cubic CdO in F-43m / PBE (remark: doubtful) / G_H 17.73 GPa / E_Hill 49.98 GPa / c11 102.4 GPa / c12 87.31 GPa / c44 31.04 GPa / VRH Poisson's ratio 0.410
Cu3TaSe3S in R3m / r2SCAN / D_calc 5.984 g/cc / ⟨d_NN⟩ 2.364 angstrom / unit-cell parameter a 7.889 angstrom / c-axis lattice parameter 9.894 angstrom / average distance from Se to its 4 nearest neighbors 2.456 angstrom / average distance from S to its 4 nearest neighbors 2.320 angstrom
Ta4NbN5 in Amm2, O substituting for N (site 4 of 5), 10% O / PBEsol / unit-cell parameter a 2.878 angstrom / unit-cell edge length b 2.929 angstrom / c-axis lattice parameter 25.33 angstrom / average distance from the dopant site to its 6 nearest neighbors 2.233 angstrom / relative variation of the volume per atom 0.225 %
FePtGa2 in P4/mmm, (110) surface, 8.4 Å film / PW91 (remark: doubtful) / DOS within ~0.2 eV of E_F 0.815 states/eV per atom
zinc-blende AlAs, (110) face, slab thickness = 4.1 Å / HSEsol / calculated min. direct gap 2.818 eV [experimental value: bulk AlAs (zincblende, F-43m): smallest direct gap = 3.03 eV (300 K, excitonic gap, photoluminescence)]
tetragonal CaMnAsBi in I-4m2, substitutional Fe impurity at the Mn site, biaxially strained by +3% in the ordered crystal's own (001) plane, 1 out of 10 / PBE / net magnetic moment of the simulation cell (spin only) 0.940 μB / largest local spin magnetic moment μ_spin 3.579 μB
wurtzite SnC / r2SCAN (remark: doubtful: it includes the strain energy of another functional's geometry) / formation enthalpy 0.69 eV/atom
monoclinic Cd4SeTe3 in Pm, substitutional In impurity at the Cd site (site 2 of 4), 1 out of 16 / r2SCAN / calculated largest gap near E_F 0.618 eV / calculated occupied-unoccupied gap 0.000 eV